compound, theory, result
Cd displaced from its lattice site in GaN at +0.5% strain, VASP (LDA), minimum electron kinetic energy for displacement (E_min) 674 keV; Frenkel pair energy 10.1 eV; energy barrier for return 0.135 eV; relaxation volume of the pair 14.4 Å^3
Tl recoil in InP, VASP (LDA), minimum electron kinetic energy for displacement (E_min) 601 keV; Frenkel pair energy 4.82 eV; energy barrier for return 0.358 eV; relaxation volume of the pair -9.18 Å^3
Ga displaced from its lattice site in GaN at −2% strain, VASP (LDA), minimum electron kinetic energy for displacement (E_min) 493 keV; Frenkel pair energy 11.1 eV; energy barrier for return 1.03 eV; relaxation volume of the pair 14.1 Å^3
Hg displaced from its lattice site in GaAs at −2.5% strain, PBEsol Born-Oppenheimer dynamics with relativistic knock-on kinematics, minimum electron kinetic energy for displacement (E_min) 402 keV
Tl knocked out of GaP at +1% strain, VASP (LDA), minimum electron kinetic energy for displacement (E_min) 730 keV; Frenkel pair energy 6.32 eV; energy barrier for return 0.0760 eV; relaxation volume of the pair -0.350 Å^3